compound; symmetry; case; functional; remark; result
gas-phase dissociation Ru(allyl)Cl(CO) → RuCl(CO) + allyl; -; -; PBE0-D3(BJ)//ωB97X-D3(BJ); "not checked against measurements; a ground state's spin is unsure"; 0 K bond dissociation energy 3.19 eV
CH2N(a) → HCN(a) + H(a) on the Ru(10-11) facet; -; -; rev-vdW-DF2; -; "C-H separation at the saddle point for the dissociating bond 1.54 angstrom; modulus of the imaginary harmonic frequency of the transition structure on a rigid slab 783 cm^-1; Bader charge on the adsorbate in the transition state (net) -0.79 e; ZPVE correction to the forward barrier height -0.17 eV"
a 4-atom In cluster on Si(111), with one H on each top Si atom; -; lowest form found, unreacted with the surface; HSE06+D3(BJ)//r2SCAN+rVV10; "the same calculation in r2SCAN+rVV10 missed its lab check; a larger cell may hold a lower, longer shape; rests on an intact structure that is metastable against reacting with the surface; the program warned about an electronic state"; per-atom dissociation energy of the supported cluster into isolated adatoms 0.58 eV
β-Si3N4(0001) with 6.0 NH2 and 6.0 NH per nm²; -; "C atom (bonded to 2 H, O and C; one of 4 alike) of intact adsorbed Hf(OEt)4, coverage 0.67 per nm²"; r2SCAN on r2SCAN+rVV10 geometries; -; "Q_Bader of C (ground state) 0.56 e; atoms-in-molecules (AIM) charge on C with the core vacancy present and its charge counted -0.56 e; Bader electrons gained by the adsorbate upon core-hole creation (overestimates the charge transfer) 0.07; CLS_max − CLS_min for C 1s over like atoms (initial state) 0.22 eV"
a-SiO2 surface terminated by 4.1 Si-CH3 nm⁻²; -; reaction MoOCl4 → MoOCl3* + Cl* (opening one of the surface's Si-O bonds), 1.45 nm² cell; HSE06-D3(BJ)//r2SCAN+rVV10; "not checked against measurements; may include the release of crowding strain; one patch of a glass that a learned potential made; the slab may have a lower form"; reaction energy to the adsorbed products, relative to the separated reactants 0.21 eV
the reaction RhCl(PF3)2* → Rh(PF3)2* + Cl* on Si-terminated MnP-type RhSi(011) (axes b < a < c); -; -; harmonic transition-state theory on RPBE//rev-vdW-DF2; "the barrier may be too low, as DFT didn't follow the whole path; it probably has a faster way to split"; "lg(k_fwd/s⁻¹) at 200 °C 6.1; lg(k_fwd/s⁻¹) at 300 °C 7.2; lg(k_fwd/s⁻¹) at 400 °C 8.1; log10 of the site-normalized backward rate constant in s⁻¹ at unit coverages, 300 °C 3.8; log10 of the reaction probability per incident gas molecule at 300 °C 0.0"
4H-SiC; -; W at an interstitial site (W_i), 4H polytype, charge +3, spin 1/2, about Cs symmetry, nucleus: Si with 3 C at 1.75 to 1.91 Å and 1 W at 2.25 Å, 2.25 Å from the atom with the most spin; DD-PBE0 on HSE06 geometries; -; ∫(ρ↑ − ρ↓) dV over the atom's Voronoi cell -0.004 electrons
Ti(OMe)4 adsorbed on fluorinated α-Al2O3(0001), with 15.3 bridging F per nm²; -; coverage 0.73 per nm², intact; rev-vdW-DF2//r2SCAN+rVV10; "not checked against measurements; counts from the monomer, though the vapour can be largely dimers"; energy of adsorption, negative when adsorption is favorable -0.44 eV
AlN; P63mc; wurtzite structure, in compression along [0001], other stresses relaxed; HSE06 on r2SCAN geometries; not checked against measurements; ideal strength in compression (estimated at the strain where the r2SCAN stress peaks) 18.1 GPa
ferroelectric orthorhombic ZrO2; -; Au on the Zr site (Au_Zr); r2SCAN with HSE06 band edges; "spin-orbit coupling matters here, and is left out; less sure for a partly filled d or f shell; a charge may not be stable; the host's gap may be too narrow"; "ε(1+/0) − Ev 1.40 eV; Ec − ε(1+/0) 4.09 eV; ε(0/1-) − Ev 1.58 eV; Ec − ε(0/1-) 3.91 eV"
supported Mg_4 cluster on bare c-TaN(100) with a distorted substrate; -; lowest form found, unreacted with the surface; RPBE; "the same calculation in r2SCAN+rVV10 missed its lab check; a larger cell may hold a lower, longer shape; a soft, vacancy-free slab, unlike the real crystal"; "per-atom dissociation energy of the supported cluster into isolated adatoms 0.37 eV; dissociation energy for loss of one atom as an isolated adatom 0.35 eV; energy per metal atom referenced to the bulk phase of the metal 0.29 eV; cluster binding energy per atom with respect to atoms in vacuum (> 0 if bound) 1.05 eV; reaction energy for dissociation into adsorbed fragments of 2 and 2 atoms 0.42 eV"
ScF3(100) at its fivefold site; -; ligand transfer F* + AlCl(CH3)2 → Cl* + AlF(CH3)2, which hands Cl to a top Sc atom (originally bonded to 5 F), 1.62 nm² cell; r2SCAN+rVV10; "this method missed its lab check on barriers; a lower path may exist; no saddle was found"; activation barrier relative to the adsorbed state 2.17 eV
gaseous Te(NH2)2; -; name: diamidotellurium; binary-encounter-Bethe (BEB) theory on Hartree-Fock orbitals with an ωB97M-V threshold; not checked against measurements; "Maxwellian EII rate coefficient at kT_e = 2 eV 6.6e-16 m³/s; Maxwellian EII rate coefficient at kT_e = 3 eV 4e-15 m³/s; Maxwellian EII rate coefficient at kT_e = 5 eV 2e-14 m³/s; Maxwellian EII rate coefficient at kT_e = 10 eV 8.4e-14 m³/s"
MeOH adsorbed on fluorinated monoclinic HfO2(001), with 7.6 bridging F per nm²; -; coverage 0.95 per nm², intact; ωB97M-V//r2SCAN+rVV10; "not checked against measurements; one of several forms of this termination; the surface is metastable, as it has a lower form"; energy of adsorption, negative when adsorption is favorable -1.55 eV
single gas-phase pair of neutral Ar and Y atoms; -; lowest electronic state found, positive if the Y end is positive; scalar-relativistic r2SCAN; -; "dipole moment at a separation of 2 Å -2.07 D; dipole moment at a separation of 2.2 Å -2.68 D; dipole moment at a separation of 2.4 Å -2.61 D; dipole moment at a separation of 2.6 Å -2.44 D; dipole moment at a separation of 2.8 Å -2.18 D; dipole moment at a separation of 3 Å -1.85 D"
electron-attachment-induced OH loss from gas-phase Sc(OH)2 giving Sc(OH)⁻; -; -; CCSD(T)//ωB97X-D3(BJ); not checked against measurements; thermochemical threshold at 0 K 4.76 eV